Simulation summary

Formula & Symmetry & Case & Functional & Remark & Average electron effective mass [m₀] \\
\hline
GeBi2S2Te2 & R3m & - & rVV10 & - & 0.30 \\
B$_3$Ba$_4$LiN$_6$ & Im$\bar{3}$m & - & AK13 & doubtful & 1.04 \\
AsCuK$_2$PRb$_3$ & R3m & - & r²SCAN & - & 0.24 \\
Br$_4$Sb$_4$Se$_3$Te & P3m1 & - & rVV10 & doubtful: two programs disagree under rVV10 & 0.36 \\
AsClTe & P6$_3$mc & - & r²SCAN+rVV10 & - & 0.21 \\
As$_3$Cu$_2$Ga$_6$PTe$_4$ & Fmm2 & - & r²SCAN & doubtful & 0.06 \\
ordered Mg$_{0.25}$Cd$_{0.75}$Te & P$\bar{4}$3m & - & DFT-LDA & - & 0.09 \\
Ba4N2ClI & C2/m & - & r²SCAN & doubtful & 0.58 \\
BaBiLi & P4/nmm & - & TASK & doubtful & 0.23 \\
Cu$_2$GeS$_4$Zn & C2 & - & r²SCAN & - & 0.18 \\
Bi$_3$InSb$_2$Te$_9$ & Cm & two-dimensional structure, 2 layers & HSE06+D3(BJ) & - & 0.51 \\
RuFeP4 & P2/m & - & r²SCAN+rVV10 & - & 1.10 \\
ordered Cd$_{0.25}$Zn$_{0.75}$Se$_{0.625}$S$_{0.125}$Te$_{0.25}$ & Cm & - & GGA-PBEsol & - & 0.08 \\
BaSrSbCl & R3m & - & GGA-PBEsol & doubtful & 0.40 \\
Se$_2$Zr & P6$_3$mc & two-dimensional structure, 4 layers & TASK & - & 0.43 \\
BaCr$_2$O$_8$Pb & I$\bar{4}$ & - & OFR2 & - & 1.82 \\
HfSe$_3$Tl$_2$ & P2$_1$/m & two-dimensional structure, 1 layer & HSE & - & 0.50 \\
MoO$_8$WZr & Cc & - & SCAN & - & 2.02 \\
ordered AgAl$_{0.25}$In$_{0.25}$Ga$_{0.5}$S$_2$ & C2/m & - & SG4 & - & 0.19 \\
GeSbTe & Pnna & two-dimensional structure, 1 layer & r²SCAN+D3(BJ) & - & 1.37 \\
Au$_2$CaGeS$_2$Se$_2$ & C2 & - & TM & - & 0.33 \\
Hf2Zr2SnS10 & C2/m & - & HISS & - & 0.63 \\
PbAt2 & R-3m & sheet, 1 layer & rev-vdW-DF2 & - & 0.19 \\
ordered AgAl$_{0.5}$Ga$_{0.5}$Se$_2$ & Pc & - & DFT-LDA & - & 0.09 \\